Within DFT (r2SCAN), MgGeP₂O₈ in C2/m, no. 12 is found to have an average volume per atom of 10.4 A^3/atom.

Nb3W2 in R-3m was studied in hybrid DFT (HSE06) (remark: without LO-TO splitting), where its highest Γ-point phonon frequency equals 247 cm^-1.

Within vdW-DF3-opt2, Ni2AuIn in P4/mmm (remark: without LO-TO splitting) is found to have a highest Γ-point phonon frequency of 220 cm^-1.

HP1-SiS₂ in P2₁/c, no. 14 (+2.4% strain applied along the [010] axis) was studied in DFT (LDA), where its calculated smallest direct gap equals 2.841 eV.